Within LMBJ, In2Ga3P4As (space group Imm2) is found to have a mean electron effective mass of 0.13 m_e.

Within DFT (r2SCAN), ZnBi2O4(010) (space group C2/m) (6.8 Å thick film) is found to have a computed smallest direct gap of 2.774 eV.

AgHg2InS4 (space group Cm) was studied in hybrid DFT (HSE06), where its computed widest gap near the Fermi level equals 0.701 eV and its computed gap between filled and empty levels equals 0.701 eV.

Within DFT (r2SCAN), Pb substituting for Si in Ta2Si (space group I4/mcm) (1 in 8) is found to have a substitution energy of 4.7 eV.